Simulation summary

Sr4Te3 (R-3m) (under 1 GPa) was studied in r2SCAN, where its ΔV/V equals -3.403 %. tetrachloroplumbane (I-42m) (under 6 GPa) was studied in HSE06+D3, where its ΔV/V equals -30.67 %. molybdenum dinitride (P-6m2) (under 4 GPa) was studied in r2SCAN, where its ΔV/V equals -1.151 %. Al7As5Sb2 (R3m) (under 1.5 GPa) was studied in HSE06, where its ΔV/V equals -2.077 %. chalcopyrite CGSe (I-42d) (under 2 GPa) was studied in r2SCAN, where its ΔV/V equals -2.629 %. Within r2SCAN, Ga2Sc2AlN5 (R3m) (at 3 GPa) is found to have a ΔV/V of -1.250 %. Within r2SCAN, Mg3Cu3S4Te2 (P3m1) (at 4 GPa) is found to have a ΔV/V of -5.980 %. AsGaS4 (I-4) (under 4.5 GPa) was studied in r2SCAN, where its ΔV/V equals -13.85 %.